r2SCAN+rVV10 predicts that lanthanum and cerium co-doped monoclinic ZrO2 (P21/c) on 6.25% and 3.12% of cation sites respectively, with 1.56% of O sites vacant for charge compensation (stress-free, Zr29La2CeO63 SQS supercell, one configuration) has an ECN(La) of 6.7, a mean bond length at La sites of 2.387 Å, an ECN(Zr) of 6.6, a mean bond length at Zr sites of 2.144 Å, an ECN(Ce) of 6.3 and a mean bond length at Ce sites of 2.269 Å.

ωB97M-V/SMD//B3LYP-D4 predicts that the aqueous cleavage of the Si-Br bond of Si(SiH3)3-Br (a cluster model of silicon after a halogen's etch) by water (helped by NH4⁺) (3 additional explicit water molecules, 1 M etchant, associative mechanism) (remark: this method missed its lab check) has a gas-phase electronic contribution to ΔG‡ at 25 °C of 28.7 kJ mol⁻¹, a ΔΔG‡_solv (continuum model, 25 °C) of -59.3 kJ mol⁻¹, a zero-point energy contribution to the Gibbs free energy of activation at 25 °C of 10.2 kJ mol⁻¹, a thermal correction to ΔH‡ at 25 °C (ZPE not included) of -0.9 kJ mol⁻¹ and a ΔG‡ − ΔH‡ at 25 °C (entropic term, −TΔS‡) of 56.4 kJ mol⁻¹.

scalar-relativistic LDA gives a single gas-phase pair of neutral B and Hf atoms (most stable electronic state found, E = 0 for the dissociated atoms) (remark: not checked against measurements) a two-body interaction energy at 0.45 Å separation of 767.6 eV, a two-body interaction energy at 0.5 Å separation of 557.2 eV and a two-body interaction energy at 0.6 Å separation of 311.2 eV.

scalar-relativistic Hartree-Fock predicts that an isolated pair of neutral B and Bi atoms (lowest electronic state found, head-on collision, by centre-of-mass energy) (remark: not checked against measurements) has a minimum internuclear distance at a collision energy of 300 eV of 0.659 Å, a minimum internuclear distance at a collision energy of 1000 eV of 0.443 Å and a minimum internuclear distance at a collision energy of 3000 eV of 0.2884 Å.

RPBE//rev-vdW-DF2 gives adsorbed CHCHCHCHCH on silicon-terminated MoSi2(10-11) (hexagonal polymorph) (remark: the same calculation in rev-vdW-DF2 missed its lab check) a formation energy relative to CH4(g) and H2(g) of 6.45 eV.

r2SCAN+rVV10 predicts that a regular In-O bond near the amorphous Al2O3/bixbyite In2O3(001) interface (0.6 Å into the bixbyite In2O3 from interface 2, total charge 0, reaction: In-O + H2O → In-OH + H-O) (remark: one path at one site in one model; the reactants have a lower arrangement; not checked against measurements) has a forward reaction barrier of 0.65 eV and a ΔE_rxn of 0.38 eV.

PBEsol ΔSCF on r2SCAN+rVV10 geometries predicts that a surface O atom (bonded to 5 Al; 2.1 Å below the adsorbate-free surface's top heavy atom) beside the adsorbed product of the step Hf(NEtMe)4 → Hf(NEtMe)3* + NEtMe* on clean α-Al2O3(0001) (θ = 0.73 nm⁻²) (remark: its lab check passed, but had no case like this; the product may have lower forms) has an O 1s binding energy (referenced to the vacuum level of the adsorbate-free surface, calibrated to one measured line) of 535.93 eV and an O 1s binding energy shift relative to the substrate peak of 0.47 eV.

r2SCAN+rVV10 predicts that the reaction Si-O + HF → Si-F + H-O of one molecule with one Si-O bond in amorphous Zn2SiO4 (at one 1.63 Å bond picked as typical, with the attacked Si bonded to 4 O, and the leaving O to 1 Si and 2 Zn at angles of 122° and 129° to the bond) (remark: a learned potential made the glass; other bonds change too) has a zero-point vibrational energy correction to the reaction energy (isolated molecule and bare glass as reactants) of 0.13 eV.

HSE06 hybrid DFT gives migration of the H interstitial in alpha-quartz GeO2 in P3121 (path: the lowest for long-range travel, charge +1) (remark: a rival form or path lies close; not checked against measurements) a minimum eigenvalue of ΔPij = Pij(saddle) − ⟨Pij(ground state)⟩, averaged over orientations, P being the elastic dipole tensor (positive for expansion) of -4.4 eV, an intermediate principal component of the activation elastic dipole, saddle point minus orientation-averaged ground state (positive if it expands the crystal) of -1.5 eV and a largest eigenvalue of ΔPij = Pij(saddle) − ⟨Pij(ground state)⟩ averaged over orientations (positive for lattice expansion) of 1.4 eV.

HSE06 on r2SCAN+rVV10 geometries gives layered hexagonal (held flat) AlN with Zn on 25% of the cation sites and Ta on 12.5% of the cation sites (stress-free, one quasi-random Al30Zn12Ta6N48 cell) (remark: this method missed its lab check) a calculated energy band gap (counting any defect levels) of 1.9 eV.

r2SCAN+rVV10 predicts that the reaction Si-Si + NH3 → Si-NH2 + H-Si of one molecule with one Si-Si bond in hydrogenated a-SiC containing 42 atom % H (Si40C44H60 supercell) (at one 2.39 Å bond picked for a low product, with the attacked Si bonded to 1 H, 2 C and 1 Si, and the leaving Si to 2 C and 2 Si at angles of 95°, 115° and 130° to the bond, at the transition state) (remark: the glass is a bond-switching model; other bonds change too) has a wavenumber of the imaginary mode with the remaining glass immobilised of 1372 cm^-1, a distance between the attacked and leaving Si atoms of 2.64 Å, a Si···N separation of the attacked centre and the guest molecule's N of 1.87 Å, an internuclear distance r from the transferred H to the N of the attacking molecule of 1.49 Å and a r(leaving Si···transferred H) of 1.96 Å.

HSE06 hybrid DFT predicts that O_i defect in amorphous Ga-Zn oxide, cation ratio Ga:Zn = 1:2 (Fermi energy at the conduction band edge, ½O2 reference, site relaxing to an O–O peroxide dimer in the 0 charge state, with Ga at 1.90 Å and Zn at 2.08 Å on one end, two Zn at 1.92 and 1.98 Å on the other) (remark: a learned potential made the glass; not checked against measurements, and a related check on crystals missed; one site in one model) has a formation energy of the defect in the 0 charge state of 0.41 eV and a formation energy of the defect in the -2 charge state of -1.69 eV.

ωB97M-V//ωB97X-D3(BJ) gives the gas-phase dissociative ionization e⁻ + AlMe(O2CH) → Al(O2CH)⁺ + CH3 + 2 e⁻ (remark: not checked against measurements) a thermochemical threshold at 0 K of 10.05 eV.

harmonic transition-state theory on rev-vdW-DF2 gives Al(CH3)2* + MoF6* → Al(CH3)2F* + MoF5* on Mo(111) (remark: this method missed its lab check on barriers) a log10(k_rev/s⁻¹) at 300 °C, per site at unit coverages of -9.7.

DD-RSH-CAM predicts that Rh on Ga's site in β-Ga2O3 in C2/m (on the 4i site with 6 O neighbours at a mean 2.00 Å) (remark: the carriers may be the host's own; a charge may not be stable) has a highest stable charge state of 2 e.

r2SCAN meta-GGA gives TiSi2 in Fddd (C54 phase, b < a < c, uniaxial tension along [010], all other stress components relaxed) (remark: this method missed its lab check) an ideal tensile strength σ_ideal at the first Cauchy stress maximum of 28.5 GPa and an ideal strength to Young's modulus ratio of 0.089.

transition-state theory on ωB97M-V//r2SCAN+rVV10 gives the etch step (*N)2(*NH)Si(NH2) + HF(g) + NH3(g) → (*N)2SiF(NH2)···*NH2 + NH3(g) (HF adding across the Si-N back bond (to *NH), with NH3 as the proton's relay) on β-Si3N4(0001) with 6.0 NH2 and 6.0 NH per nm² (1.50 nm² cell) (remark: r2SCAN+rVV10 missed its lab check on barriers; a lower path may exist) a log10 of the rate constant (s⁻¹) from the adsorbed state at 25 °C of -15.0, a log10 of the rate constant (s⁻¹) from the adsorbed state at 250 °C of -3.7 and a log10 of the rate constant (s⁻¹) from the adsorbed state at 600 °C of 2.3.

ωB97M-V//ωB97X-D3(BJ) predicts that gaseous Al(nPr)Cl⁻ (anion of: chloro(propyl)aluminium) has a spin multiplicity of the ground state of 1.

scalar-relativistic ωB97M-V gives a single gas-phase pair of neutral Ni and In atoms (head-on impact, CM-frame energies, lowest electronic state obtained) (remark: not checked against measurements) a minimum internuclear distance at a collision energy of 1 eV of 1.911 Å, a minimum internuclear distance at a collision energy of 3 eV of 1.796 Å, a minimum internuclear distance at a collision energy of 10 eV of 1.587 Å, a minimum internuclear distance at a collision energy of 30 eV of 1.360 Å, a minimum internuclear distance at a collision energy of 100 eV of 1.096 Å and a minimum internuclear distance at a collision energy of 300 eV of 0.852 Å.

HISS predicts that V_O with 2 added F near the a-Al2O3/a-InGaZn4O7 interface (depth in a-InGaZn4O7 = 1.0 Å, relative to interface 1) (remark: one site in one model; shallow levels aren't counted) has a charge state stable throughout the band gap of amorphous InGaZn4O7 of 0.00 e.

LAK on r2SCAN geometries gives a Ga atom (neighbours O at 1.85, 1.85 and 1.89 Å; H at 1.65 Å; nearest metal In at 3.33 Å; 1.65 Å from the defect) at an O vacancy holding one H (charge -1; as H on metal; the missing O was bonded to 2 In and 1 Ga; nearest metals In at 2.0 Å, In at 2.0 Å, In at 3.4 Å, In at 3.4 Å and In at 3.5 Å) in amorphous ternary oxide containing indium and gallium in a mole ratio of 3 to 1 (remark: such values missed their lab check; a learned potential made the glass; metals trap two of the electrons, and in HSE06 such forms are almost never as stable as charge +1) a C_Q(⁷¹Ga) of 22.9 MHz and an asymmetry parameter η of the electric field gradient tensor of 0.58.

rev-vdW-DF2//r2SCAN+rVV10 gives the reaction C5H5* → C5H4* + H* (ligand's decomposition on a metal; following CpH → C5H5* + H) on bare Rh(111) surface (0.99 nm² surface cell) (remark: its electronic state is in doubt; r2SCAN+rVV10's magnetism here may be an artefact) an activation energy of 1.13 eV and a backward reaction barrier of 0.45 eV.

optB88-vdW//rev-vdW-DF2 predicts that the reaction Al(C2H5)3* → Al(C2H5)2* + C2H5* on Al/Ni-terminated NiAl(110) precovered with 6.4 Cl per nm² (surface cell area 0.94 nm²) (remark: the same calculation in rev-vdW-DF2 missed its lab check on clean surfaces' barriers; the layer rearranges into a higher form than its reference, and a lower one may exist; the search may have missed a lower arrangement of the layer) has a saddle-point energy with respect to the gaseous reactant of -0.74 eV.

rev-vdW-DF2 gives cyclo[CH2CH2CH2CHCH] adsorbate on the Si-terminated (111) surface of NiSi2 a ΔZPE of adsorption of 0.04 eV, a net atoms-in-molecules (AIM) charge of the adsorbate of -1.12 e, a ΔΦ (after minus before adsorption) at one adsorbate per 1.15 nm² of -0.41 eV and a maximum harmonic vibrational wavenumber of the adsorbate of 2989 cm^-1.

PBEsol at r2SCAN's lattice predicts that N substituting for O complexed with Si substituting for Ga in InGaZnO4 in P2/m (Ga and Zn ordered in rows, charge +2, C1 symmetry, local vibrational mode: the 2nd highest of 3) (remark: its lab check passed, but had no case like this) has a mode frequency (harmonic) of 863 cm^-1.

DFT-LDA predicts that GaN (wurtzite), In content 33.3% of cation sites ((0001)-oriented film at +2% biaxial strain, single Ga32In16N48 special quasirandom structure) (remark: the same calculation in r2SCAN+rVV10 missed its lab check) has an ordinary component of the high-frequency dielectric tensor, E ⊥ c of 6.80 and an ε∞,∥ of 6.89.

r2SCAN meta-GGA gives an In atom (bonded to 6 O; 3.79 Å from the defect) at interstitial H (charge -1; as a hydroxyl; nearest metals In at 2.6 Å, In at 2.7 Å, In at 2.7 Å, In at 2.8 Å and In at 2.9 Å) in amorphous In-Ga-Zn oxide (In:Ga:Zn = 10:1:1) (remark: such values missed their lab check, which had only other elements; a learned potential made the glass; it may ionize in a larger cell; metals trap two of the electrons, and in HSE06 such forms are almost never as stable as charge +1) an indium-115 quadrupolar coupling C_Q of 164 MHz and an asymmetry parameter η of the electric field gradient tensor of 0.86.

RPBE//r2SCAN+rVV10 gives an inhibitor layer of acetone (bound by acetone → C3H5O* + ½ H2) on bare Cu(111) (1.48 nm² cell) (remark: r2SCAN+rVV10 missed its lab check on layers' densities and losses) a ΔE per molecule added, θ = 0 → 0.7 nm⁻² of 1.27 eV, a ΔE per molecule added, θ = 0.7 → 1.3 nm⁻² of 1.24 eV, a ΔE per molecule added, θ = 1.3 → 2 nm⁻² of 1.26 eV, a ΔE per molecule added, θ = 2 → 2.7 nm⁻² of 1.15 eV, a ΔE per molecule added, θ = 2.7 → 3.4 nm⁻² of 1.30 eV and a ΔE per molecule added, θ = 3.4 → 4 nm⁻² of 1.39 eV.

r2SCAN + harmonic transition-state theory predicts that regular gallium-oxygen bond near the interface of amorphous Al2O3 on amorphous InGaZnO4 (1.1 Å into the amorphous InGaZnO4 from interface 2, total charge 0, reaction: Ga-O + H2 → Ga-H + H-O) (remark: one path at one site in one model; may include a change elsewhere in the stack; the bonds that change differ from those named; only H's modes are counted; no tunnelling; not checked against measurements) has a H/D KIE for the forward step at 125 °C of 2.3, a H/D KIE for the forward step at 400 °C of 2.0, a deuterium kinetic isotope effect (kH/kD) for the backward reaction at 125 °C of 2.6 and a deuterium kinetic isotope effect (kH/kD) for the backward reaction at 400 °C of 1.9.

r2SCAN meta-GGA gives Cl occupying an Al site at the coincidence-site-lattice Σ9 (221)[1-10] symmetric tilt boundary in CsCl-type RuAl (0.80 nm² per solute atom) (remark: not checked against measurements) a Rice-Wang ΔW_sep per solute, no solute migration to a better surface site after cleavage (< 0 embrittling) of -2.68 eV, a solute-induced change in work of separation, without solute migration to a more stable surface site of -0.54 J m⁻² and a solute segregation energy to the free surface of RuAl, substitutional bulk reference, no migration to another surface site after cleavage (negative favours segregation) of -3.86 eV.

rev-vdW-DF2 predicts that the surface reaction RuCl(CO)2_ads → Ru(CO)2_ads + Cl_ads on single-crystal Ru(0001) (remark: this method missed its lab check) has a reaction barrier measured from the adsorbed reactant of 0.07 eV.

r2SCAN on r2SCAN+rVV10 geometries predicts that one Ar atom in vitreous Si2N2O (lowest-energy solute site in one amorphous cell, centred 2.53 Å from the nearest atom of the solute-free host, minimum solute–host separation r(Ar–O) = 2.70 Å) (remark: not checked against measurements; a learned potential made the glass) has a ΔE_sol (free gas → dissolved state, negative if exothermic) of 0.80 eV.